Computed values

Compound & Space group & Case & Theory & Remark & Result \\
\hline
TaCrIrNi & Pmmm & - & PBEsol+DMFT & - & largest long-lived d-shell local moment in the paramagnetic state 0.944 μ_B; largest instantaneous d-shell magnetic moment 2.206 μ_B; ratio of the quasiparticle effective mass to the band mass 1.702 \\
NaSnAs & P63mc & - & PET-MAD-S 1.6 (machine-learned potential) & - & c$_{44}$ 19.65 GPa; Poisson's ratio (Hill) 0.237; longitudinal wave speed c$_{L}$ in a polycrystal 3.698 km/s; shear sound speed (polycrystalline) 2.170 km/s; Θ$_{D}$ (elastic) 239.0 K \\
Zr2HgAl & Cmmm & - & PET-OMat-S (machine-learned potential) & - & G$_{Hill}$ 38.00 GPa; modulus of elasticity (Hill average) 101.3 GPa; relative energy vs. the P4/mmm polymorph 36.12 meV per atom; Poisson's ratio (Hill) 0.334; longitudinal wave speed c$_{L}$ in a polycrystal 4.283 km/s; shear sound speed (polycrystalline) 2.140 km/s \\
Sr2AgTl & P21/m & - & r²SCAN & doubtful: two programs disagree under PBEsol & cell parameter a 6.380 Å; c-axis lattice parameter 9.257 Å \\
SrAuO$_{2}$ & C2/m & -1% strain applied along the [010] axis & GGA-PBEsol & - & atomic volume 15 Å³ per atom \\
rutile-type TaO$_{2}$ & - & +2.25% strain applied along the [100] axis & GGA-PBEsol & - & electronic DOS in a window of about ±0.2 eV centered on the Fermi energy 0.394 states/eV per atom; strain energy E$_{s}$ 2.797 meV per atom; uniaxial stress (tension positive) 3.673 GPa \\
Cs$_{2}$NaAlI$_{6}$ & P$\bar{3}$m1 & - & r²SCAN & - & density ρ 4.079 g/cm^3; average nearest-neighbour interatomic distance 3.076 Å; cell parameter a 8.251 Å; c-axis lattice parameter 7.439 Å; average distance from the Al site to its 6 nearest neighbors 2.796 Å \\
LuPdAl & Pnma & +1.5% strain applied along the [001] axis & HSE & - & electronic DOS in a window of about ±0.4 eV centered on the Fermi energy 0.348 states/eV per atom; strain energy E$_{s}$ 1.055 meV per atom; uniaxial stress (tension positive) 1.091 GPa \\
C6N4 & Pm-3m & - & HSE06+D3(BJ) & - & theoretical band-gap energy 4.7 eV \\
Mg$_{2}$CuAs$_{2}$O$_{8}$ & P$\bar{1}$ & - & PET-OMat-S (machine-learned potential) & - & G$_{Hill}$ 37.80 GPa; modulus of elasticity (Hill average) 96.53 GPa; Poisson's ratio (Hill) 0.277; longitudinal wave speed c$_{L}$ in a polycrystal 5.561 km/s; shear sound speed (polycrystalline) 3.089 km/s; Θ$_{D}$ (elastic) 440.5 K \\
V$_{2}$AlC MAX phase & - & biaxially strained by -0.8% in the (11$\bar{2}$0) plane & DFT-LDA & - & electronic DOS in a window of about ±0.2 eV centered on the Fermi energy 0.552 states/eV per atom \\
BaSr$_{2}$Hg$_{4}$ & Immm & - & GGA-PBEsol & - & electronic DOS in a window of about ±0.2 eV centered on the Fermi energy 0.759 states/eV per atom \\